Computed values

clean GaP(110) with adsorbed SiH2Cl2, coverage 0.80 per nm², reacted: split into SiH2Cl (on P) and Cl (on Ga), 1 Si-Cl bond opened / ωB97M-V//r2SCAN+rVV10 (remark: the same calculation in r2SCAN+rVV10 missed its lab check; other products may be lower) / reactive adsorption energy E_ads vs. gas-phase adsorbate (more negative = stronger binding) -1.39 eV
gaseous FeCpEt(CO)2⁻, doublet, anion of: dicarbonyl(cyclopentadienyl)(ethyl)iron / r2SCAN-D4//ωB97X-D3(BJ) / electronic energy of the quartet relative to the doublet 0.79 eV